When a shorted capacitor of polar (Pca21) Hf0.5Zr0.5O2 (001) between RuAl(110) electrodes (8 cation planes thick, ordered alloy, CsCl-type RuAl strained to fit the film, abrupt single-domain model, polarization counted from cubic fluorite, with 1/2 O added and 1/2 H added for each outermost cation at its top interface, polarized toward the top interface) is calculated with RPBE on r²SCAN+rVV10 geometries (remark: not checked against measurements; includes any change in the interface's reconstruction), the energy change from the stoichiometric interface relative to O2 and H2 at 0 K, uncorrected is -3.53 eV per OH added.